Relaxed structures from a DFT study of the aqueous cleavage of the Si-O bond of Si(OH)3-OSi(OH)2F (a cluster model of SiO2) by HF2⁻; 3 further explicit waters

They can include metastable forms and fragments. Learned potentials proposed many of the starting structures.

The reactants' complex (3 F, 12 H, 9 O and 2 Si atoms, charge -1, singlet), relaxed in B3LYP-D4 in a continuum of water:
26
pbc="F F F"
O -0.966 -0.641 1.833
Si 0.453 0.146 1.877
O 1.715 -0.845 1.689
F 0.617 0.748 3.362
O 0.447 1.386 0.844
Si 1.016 2.178 -0.474
O 1.496 3.692 -0.085
O 2.365 1.449 -1.013
O -0.183 2.283 -1.568
F 2.241 -1.123 -0.806
F -1.426 0.069 -1.963
O 0.031 -1.849 -1.594
O -2.84 0.197 0.233
O -0.98 -3.05 0.486
H -1.716 -0.264 1.268
H 1.986 -1.041 0.744
H 0.821 4.368 0.077
H 2.383 0.451 -0.993
H -0.691 1.442 -1.762
H -0.584 -1.014 -1.759
H 0.974 -1.53 -1.295
H -0.36 -2.366 -0.812
H -2.359 0.18 -0.638
H -3.096 1.122 0.369
H -0.374 -3.703 0.871
H -0.972 -2.285 1.108

The products' complex (3 F, 12 H, 9 O and 2 Si atoms, charge -1, singlet), relaxed in B3LYP-D4 in a continuum of water:
26
pbc="F F F"
O -2.05 -0.24 -1.716
Si -2.483 -0.453 -0.168
O -2.063 -1.889 0.474
F -4.093 -0.513 -0.228
O -2.009 0.747 0.807
Si 1.006 -0.486 2.155
O 2.046 0.506 1.414
O 0.546 -1.736 1.218
O -0.307 0.217 2.797
F -1.177 2.864 -0.009
F 1.827 -1.057 3.417
O 1.665 -2.162 -1.103
O 0.565 0.05 -2.249
O 1.145 2.048 -0.551
H -1.087 -0.135 -1.945
H -1.129 -1.955 0.792
H 1.724 1.109 0.683
H 1.041 -1.926 0.36
H -1.022 0.45 2.145
H 1.34 -1.367 -1.598
H -1.683 1.679 0.432
H 2.631 -2.087 -1.104
H 0.843 0.836 -1.704
H 0.773 0.272 -3.169
H 1.716 2.785 -0.813
H 0.235 2.442 -0.337

The reactants' complex (3 F, 12 H, 9 O and 2 Si atoms, charge -1, singlet), relaxed in B3LYP-D4 in a continuum of water:
26
pbc="F F F"
O -1.502 -0.377 2.434
Si 0.044 -0.2 2.012
O 0.65 -1.568 1.386
F 0.859 0.159 3.352
O 0.254 1.05 1.002
Si 0.265 1.608 -0.529
O 1.54 2.602 -0.758
O 0.379 0.383 -1.613
O -1.168 2.385 -0.662
F 2.884 0.428 -1.666
F -3.087 -1.661 -0.93
O -0.716 -2.026 -1.063
O -3.144 0.628 0.597
O 2.98 -1.344 0.204
H -2.179 -0.001 1.795
H 1.561 -1.506 0.95
H 2.308 2.081 -1.095
H 1.367 0.238 -1.805
H -1.406 2.808 -1.502
H -2.067 -1.832 -0.975
H -0.326 -1.169 -1.378
H -0.328 -2.13 -0.167
H -2.62 1.3 0.119
H -3.211 -0.13 -0.022
H 3.679 -1.088 0.824
H 2.984 -0.639 -0.513

An intermediate (3 F, 12 H, 9 O and 2 Si atoms, charge -1, singlet), relaxed in B3LYP-D4 in a continuum of water:
26
pbc="F F F"
O -1.06 -1.491 -1.783
Si 0.051 -0.358 -2.099
O 1.4 -0.997 -2.761
F -0.65 0.59 -3.193
O 0.409 0.546 -0.822
Si 1.601 0.844 0.3
O 2.185 -0.414 1.218
O 1.987 2.436 0.563
O 0.305 1.034 1.609
F 2.85 0.644 -0.88
F -0.97 -1.019 2.069
O -2.816 -0.184 0.347
O -0.454 -2.898 0.36
O -1.812 2.352 0.697
H -0.845 -2.102 -1.011
H 2.23 -0.589 -2.455
H 2.959 -0.852 0.836
H 2.683 2.773 -0.019
H -0.435 1.651 1.331
H -0.186 0.148 1.841
H -2.189 -0.544 1.026
H -2.492 -0.564 -0.488
H 0.491 -3.109 0.389
H -0.595 -2.206 1.068
H -2.362 2.813 1.348
H -2.284 1.5 0.51

An intermediate (3 F, 12 H, 9 O and 2 Si atoms, charge -1, singlet), relaxed in B3LYP-D4 in a continuum of water:
26
pbc="F F F"
O -2.529 -1.118 -1.081
Si -1.441 0.075 -1.246
O -1.761 1.238 -0.138
F -1.772 0.73 -2.691
O 0.057 -0.44 -1.237
Si 1.754 -0.294 -1.021
O 2.028 -1.479 -2.177
O 1.605 -0.707 0.615
O 1.73 1.341 -1.463
F 3.496 -0.156 -0.773
F -1.736 -3.037 0.511
O -1.973 0.345 2.464
O -0.404 -1.739 1.945
O 0.154 3.083 -0.103
H -2.276 -1.888 -0.506
H -1.098 1.985 -0.072
H 2.97 -1.664 -2.305
H 2.45 -0.743 1.086
H 2.618 1.727 -1.49
H -1.07 -2.419 1.22
H -1.574 1.009 3.048
H -1.953 0.748 1.563
H 0.367 -1.356 1.422
H -0.969 -0.956 2.215
H 0.52 3.208 0.786
H 0.808 2.506 -0.575
